formula & system & functional & remark & result \\
\hline
a-InGaZnO (In:Ga:Zn = 5:1:6) & O atom (neighbours Zn at 1.94 Å (which has 3 O), Zn at 1.97 Å (4 O), Zn at 1.99 Å (3 O), Zn at 2.03 Å (4 O); 2.61 Å from the defect) at an O vacancy (charge 0; the missing O was bonded to 2 In and 2 Zn; nearest metals In at 1.7 Å, Zn at 1.7 Å, In at 2.4 Å, Zn at 2.7 Å and Zn at 3.1 Å) & r2SCAN & such values missed their lab check; a learned potential made the glass & ¹⁷O quadrupolar coupling constant C_Q -2.16 MHz; quadrupolar asymmetry parameter η$_Q$ 0.71 \\
amorphous In-Ga mixed oxide with a molar In-to-Ga ratio of 1:2 & O atom (bonded to 1 In and 2 Ga; 2.95 Å from the defect) at an O vacancy holding one H (charge +1; as H on metal; the missing O was bonded to 1 In and 3 Ga; nearest metals Ga at 1.9 Å, Ga at 1.9 Å, Ga at 2.4 Å, In at 2.7 Å and Ga at 3.2 Å) & r2SCAN & such values missed their lab check; a learned potential made the glass & ¹⁷O quadrupolar coupling constant C_Q 5.54 MHz; quadrupolar asymmetry parameter η$_Q$ 0.59 \\
amorphous In-Ga mixed oxide with a molar In-to-Ga ratio of 2:1 & O atom (bonded to 3 In and 1 Ga at 1.91 to 2.46 Å), quenched, defect-free, sample ID 4 & r²SCAN with semicore states & such values missed their lab check; a learned potential made the glass; the sign means little, as η is near 1 & ¹⁷O quadrupolar coupling constant C_Q -2.27 MHz \\
amorphous Ga-Zn oxide (Ga:Zn = 5:1) & O atom (bonded to 2 Ga and 2 Zn; 2.80 Å from the defect) at interstitial H (charge -1; as H on metal; nearest metals Ga at 1.6 Å, Zn at 2.2 Å, Zn at 2.8 Å, Ga at 2.9 Å and Ga at 3.0 Å) & LAK on r²SCAN geometries & such values missed their lab check; a learned potential made the glass; usually not the lowest form at this charge; the sign means little, as η is near 1 & ¹⁷O quadrupolar coupling constant C_Q 2.97 MHz \\
a-InGaZnO (In:Ga:Zn = 1:1:4) & O atom (bonded to 1 In, 1 Ga and 1 Zn at 1.84 to 2.20 Å), quenched, defect-free, sample ID 6 & r²SCAN with semicore states & such values missed their lab check; a learned potential made the glass & ¹⁷O quadrupolar coupling constant C_Q 3.76 MHz \\
amorphous In-Zn oxide (In:Zn = 1:3) & O atom (bonded to 4 Zn at 1.95 to 2.09 Å), defect-free, quenched sample 7 & LAK on r²SCAN geometries & such values missed their lab check; a learned potential made the glass & ¹⁷O quadrupolar coupling constant C_Q 1.80 MHz \\
amorphous Ga-Zn mixed oxide with a molar Ga-to-Zn ratio of 2:1 & O atom (bonded to 2 Ga at 1.79 Å), quenched, defect-free, sample ID 4 & LAK on r²SCAN geometries & such values missed their lab check; a learned potential made the glass; the sign means little, as η is near 1 & ¹⁷O quadrupolar coupling constant C_Q 4.54 MHz \\
a-InGaZnO (In:Ga:Zn = 1:2:1) & O atom (neighbours Ga at 1.83 Å (which has 4 O), Ga at 1.85 Å (5 O), Zn at 1.97 Å (4 O), Ga at 2.31 Å (4 O); 3.03 Å from the defect) at an O vacancy (charge 0; the missing O was bonded to 1 In and 2 Ga; nearest metals Ga at 1.5 Å, Ga at 1.6 Å, In at 2.3 Å, Zn at 2.9 Å and Zn at 2.9 Å) & LAK on r²SCAN geometries & such values missed their lab check; a learned potential made the glass & ¹⁷O quadrupolar coupling constant C_Q -2.63 MHz; quadrupolar asymmetry parameter η$_Q$ 0.39 \\
a-InGaZnO (In:Ga:Zn = 1:3:6) & O atom (bonded to 1 In, 2 Ga and 1 Zn at 1.84 to 2.40 Å), quenched, defect-free, sample ID 8 & r²SCAN with semicore states & such values missed their lab check; a learned potential made the glass; the sign means little, as η is near 1 & ¹⁷O quadrupolar coupling constant C_Q -4.03 MHz \\
a-InGaZnO (In:Ga:Zn = 1:4:1) & O atom (bonded to 3 Ga at 1.82 to 2.01 Å), quenched, defect-free, sample ID 7 & r²SCAN with semicore states & such values missed their lab check; a learned potential made the glass & ¹⁷O quadrupolar coupling constant C_Q 4.99 MHz \\
a-InGaZnO (In:Ga:Zn = 1:3:2) & O atom (bonded to 2 In and 1 Zn; 1.90 Å from the defect) at interstitial H (charge +1; as a hydroxyl; nearest metals Zn at 2.5 Å, Zn at 2.5 Å, In at 2.6 Å, In at 2.7 Å and In at 2.8 Å) & r2SCAN & such values missed their lab check; a learned potential made the glass & ¹⁷O quadrupolar coupling constant C_Q 3.91 MHz; quadrupolar asymmetry parameter η$_Q$ 0.83 \\
amorphous In-Ga-Zn oxide (In:Ga:Zn = 2:3:1) & O atom (bonded to 1 In, 1 Ga and 1 Zn; 2.93 Å from the defect) at interstitial H (charge -1; as a hydroxyl; nearest metals Ga at 2.3 Å, Ga at 2.4 Å, In at 2.7 Å, In at 2.8 Å and In at 3.0 Å) & LAK on r²SCAN geometries & such values missed their lab check; a learned potential made the glass; metals trap two of the electrons, and in HSE06 such forms are almost never as stable as charge +1; includes a lasting rearrangement of the glass & ¹⁷O quadrupolar coupling constant C_Q 4.59 MHz \\
a-InGaZnO (In:Ga:Zn = 5:1:3) & O atom (bonded to 3 In and 1 Zn; 2.44 Å from the defect) at an O vacancy (charge +2; the missing O was bonded to 2 In and 2 Zn; nearest metals In at 2.1 Å, Zn at 2.2 Å, In at 2.6 Å, Zn at 2.8 Å and In at 3.4 Å) & r2SCAN & such values missed their lab check; a learned potential made the glass & ¹⁷O quadrupolar coupling constant C_Q 4.40 MHz; quadrupolar asymmetry parameter η$_Q$ 0.51 \\
a-InGaZnO (In:Ga:Zn = 3:2:1) & O atom (bonded to 1 In and 2 Ga; 2.20 Å from the defect) at interstitial H (charge -1; as a hydroxyl; nearest metals Ga at 2.3 Å, Ga at 2.6 Å, Zn at 2.6 Å, Ga at 2.7 Å and In at 2.9 Å) & HSE06 on r²SCAN geometries & such values missed their lab check; a learned potential made the glass; it may ionize in a larger cell; metals trap two of the electrons, and in HSE06 such forms are almost never as stable as charge +1 & ¹⁷O quadrupolar coupling constant C_Q 3.64 MHz \\
amorphous In-Zn mixed oxide with a molar In-to-Zn ratio of 5:1 & O atom (bonded to 3 In and 1 Zn; 3.27 Å from the defect) at interstitial H (charge +1; as a hydroxyl; nearest metals In at 2.5 Å, In at 2.6 Å, In at 2.7 Å, In at 2.8 Å and In at 3.2 Å) & HSE06 on r²SCAN geometries & such values missed their lab check; a learned potential made the glass & ¹⁷O quadrupolar coupling constant C_Q 1.41 MHz \\
amorphous In-Zn mixed oxide with a molar In-to-Zn ratio of 1:5 & O atom (bonded to 4 Zn; 3.48 Å from the defect) at an O vacancy holding one H (charge +1; as H on metal; the missing O was bonded to 4 Zn; nearest metals Zn at 1.9 Å, Zn at 2.0 Å, Zn at 2.1 Å, Zn at 3.1 Å and Zn at 3.1 Å) & r2SCAN & such values missed their lab check; a learned potential made the glass & ¹⁷O quadrupolar coupling constant C_Q 1.54 MHz; quadrupolar asymmetry parameter η$_Q$ 0.31 \\
amorphous In-Ga mixed oxide with a molar In-to-Ga ratio of 1:5 & O atom (bonded to 3 Ga; 2.65 Å from the defect) at an O vacancy holding two H (charge 0; as two H on metals; the missing O was bonded to 3 Ga; nearest metals Ga at 1.9 Å, Ga at 1.9 Å, Ga at 2.1 Å, Ga at 3.1 Å and Ga at 3.6 Å) & HSE06 on r²SCAN geometries & such values missed their lab check; a learned potential made the glass & ¹⁷O quadrupolar coupling constant C_Q 5.76 MHz \\
amorphous In-Zn mixed oxide with a molar In-to-Zn ratio of 2:1 & O atom (bonded to 3 In; to 3 In and 1 Zn without the defect; 2.39 Å from the defect) at interstitial H (charge -1; as H on metal; nearest metals In at 1.7 Å, Zn at 1.8 Å, In at 2.1 Å, In at 3.3 Å and In at 3.4 Å) & LAK on r²SCAN geometries & such values missed their lab check; a learned potential made the glass; usually not the lowest form at this charge & ¹⁷O quadrupolar coupling constant C_Q 5.24 MHz \\
amorphous Ga$_2$O$_3$ & O atom (bonded to 3 Ga; 3.20 Å from the defect) at an O vacancy holding one H (charge -1; as H on metal; the missing O was bonded to 3 Ga; nearest metals Ga at 1.7 Å, Ga at 1.9 Å, Ga at 2.1 Å, Ga at 3.1 Å and Ga at 3.3 Å) & HSE06 on r²SCAN geometries & such values missed their lab check; a learned potential made the glass; metals trap two of the electrons; includes a lasting rearrangement of the glass & ¹⁷O quadrupolar coupling constant C_Q 5.37 MHz \\
amorphous In-Ga-Zn oxide (In:Ga:Zn = 2:1:3) & O atom (bonded to 2 In, 1 Ga and 1 Zn; to 2 In, 1 Ga and 2 Zn without the defect; 2.77 Å from the defect) at an O vacancy holding one H (charge -1; as H on metal; the missing O was bonded to 1 In and 2 Zn; nearest metals Zn at 1.2 Å, In at 1.8 Å, Zn at 2.0 Å, Zn at 3.2 Å and Zn at 3.3 Å) & r2SCAN & such values missed their lab check; a learned potential made the glass; it may ionize in a larger cell; metals trap two of the electrons, and in HSE06 such forms are almost never as stable as charge +1 & ¹⁷O quadrupolar coupling constant C_Q -1.23 MHz; quadrupolar asymmetry parameter η$_Q$ 0.84 \\
amorphous In-Ga-Zn oxide (In:Ga:Zn = 4:1:1) & O atom (bonded to 2 In and 1 Zn; 3.07 Å from the defect) at an O vacancy holding one H (charge -1; as H on metal; the missing O was bonded to 3 In and 1 Zn; nearest metals In at 1.9 Å, Zn at 2.2 Å, In at 2.3 Å, In at 2.5 Å and Ga at 3.2 Å) & r2SCAN & such values missed their lab check; a learned potential made the glass; it may ionize in a larger cell; metals trap two of the electrons, and in HSE06 such forms are almost never as stable as charge +1 & ¹⁷O quadrupolar coupling constant C_Q 5.45 MHz; quadrupolar asymmetry parameter η$_Q$ 0.51 \\
amorphous Ga-Zn mixed oxide with a molar Ga-to-Zn ratio of 1:1 & O atom (bonded to 2 Ga and 1 Zn; 3.28 Å from the defect) at an O vacancy (charge +2; the missing O was bonded to 2 Ga and 1 Zn; nearest metals Zn at 2.5 Å, Ga at 2.9 Å, Ga at 2.9 Å, Zn at 2.9 Å and Ga at 3.1 Å) & HSE06 on r²SCAN geometries & such values missed their lab check; a learned potential made the glass; includes a lasting rearrangement of the glass; the sign means little, as η is near 1 & ¹⁷O quadrupolar coupling constant C_Q -5.41 MHz \\
amorphous In$_2$O$_3$ & O atom (bonded to 4 In; 3.12 Å from the defect) at interstitial H (charge +1; as a hydroxyl; nearest metals In at 2.5 Å, In at 2.6 Å, In at 2.7 Å, In at 2.8 Å and In at 3.0 Å) & HSE06 on r²SCAN geometries & such values missed their lab check; a learned potential made the glass & ¹⁷O quadrupolar coupling constant C_Q 2.09 MHz \\
amorphous In-Ga mixed oxide with a molar In-to-Ga ratio of 3:1 & O atom (bonded to 4 In at 2.18 to 2.23 Å), quenched, defect-free, sample ID 7 & LAK on r²SCAN geometries & such values missed their lab check; a learned potential made the glass & ¹⁷O quadrupolar coupling constant C_Q 2.42 MHz \\